Computed values

Calculations on the point defect Vac_Ti^0 (site 1 of 2) in BaSrTi2O6 (space group R3m, No. 160) (40-atom cell) with HSE03 yield a calculated widest gap near the Fermi level of 1.899 eV, a calculated gap between filled and empty levels of 0.000 eV and a largest spin moment on one atom of 0.443 μB. As measured, Ba0.5Sr0.5TiO3 (alloy, Pm-3m) has an optical gap of 3.05 eV (film, spin-coated at 5500 rpm on Si, annealed at 850 C, Tauc plot from reflectance).